Q: What does MACE-MPA-0 (machine-learned potential) give for Cu1 S1 Sc1 Se1 (Cm)?
A: The shear modulus (Hill average) is 32.21 GPa, the Young's modulus (Hill average) is 84.22 GPa, the highest zone-centre vibration of the computed cell is 329.2 cm⁻¹, the energy of mixing from ScCuSe2 and ScCuS2 in the P3m1 structure is 0.738 meV/atom, the Poisson's ratio (Hill average) is 0.307 and the longitudinal speed of sound in a polycrystal is 5.009 km/s.

Q: What does DFT-PBEsol give for the (10-10) surface of Sc2Au4ZnGa (R-3m) (4.0 Å film)?
A: The density of states within about 0.2 eV of the Fermi level is 0.629 states/eV per atom.

Task: estimate the HISS+SOC result for a 2D sheet of Se3 Te1 Zr2 (Cc) (2-layer).
Answer: computed band gap 0.70 eV

Task: estimate the v2-sregTM result for a (110) slab of intermetallic Nb<sub>2</sub>IrPd (P4/mmm) (7.9 Å thin film).
Answer: density of states within about 0.2 eV of the Fermi level 0.880 states/eV per atom

Q: What does r²SCAN+rVV10 give for a (100) slab of HfCoSi (hafnium cobalt silicide) (P4/nmm) (7.4 Å thin film)?
A: The surface energy is 2.88 J/m².

Q: What does r²SCAN+rVV10 give for a Fe<sub>W</sub> center (12-fold site) in A15 wolfram (substituted fraction x = 1/32)?
A: The density of states within about 0.4 eV of the Fermi level is 0.403 states/eV per atom, the spin polarisation near the Fermi level is 6.47 %, the net spin moment of the cell is 2.14 μB and the largest spin moment on one atom is 2.487 μB.

Task: estimate the r²SCAN+rVV10 result for intermetallic Sc<sub>2</sub>PdCu (Fm-3m).
Answer: density of states within about 0.4 eV of the Fermi level 0.658 states/eV per atom

Q: What does DFT (LDA) give for a (100) slab of MnAg<sub>3</sub>S<sub>4</sub> (manganese silver sulfide) (I-42m) (11.2 Å thin film)?
A: The density of states within about 0.2 eV of the Fermi level is 0.307 states/eV per atom, the spin polarisation near the Fermi level is 95.58 % and the largest spin moment on one atom is 2.446 μB.

Task: estimate the DFT (LDA) result for F6 Hg1 K1 Li1 Rb1 (F-43m).
Answer: transverse speed of sound in a polycrystal 2.223 km/s and elastic Debye temperature 308.6 K

Task: estimate the DFT-PBEsol result for a (100) slab of Al1 As1 Ga1 N1 (Pmn2<sub>1</sub>) (8.7 Å thin film).
Answer: ionization potential 5.14 eV

Q: What does DFT-HSE06 give for InAl3PSb3 (Pm)?
A: The volume is 28.2 Å³ per atom.

Q: What does optB88-vdW give for the (11-20) surface of ZnSe (R3m) (10.0 Å film)?
A: The ionization potential is 5.86 eV.
When ZnSe (phase not stated) is measured, the ionisation energy is 6.82 eV (photothreshold).

Task: estimate the DFT-PBEsol result for an Al<sub>Mg</sub> center in intermetallic MgNbGa<sub>2</sub> (P4/mmm) (substituted fraction x = 1/8).
Answer: substitution energy -0.15 eV

Q: What does DFT-r2SCAN give for a (101) slab of SnGe<sub>4</sub> (tin germanide) (I4<sub>1</sub>/a) (slab thickness 9.9 Å, H-passivated)?
A: The surface energy relative to the bulk and H2 molecules is 0.425 J/m².

Q: What does DFT-r2SCAN give for a (11-20) slab of K<sub>4</sub>HgP<sub>2</sub> (potassium mercury phosphide) (R-3m) (5.6 Å thin film)?
A: The electron affinity is 1.27 eV.

Task: estimate the MACE-MPA-0 (machine-learned potential) result for Pt substituting for Pd in Ca3Pd4Al4 (I-42m) (1 in 12).
Answer: substitution energy -0.64 eV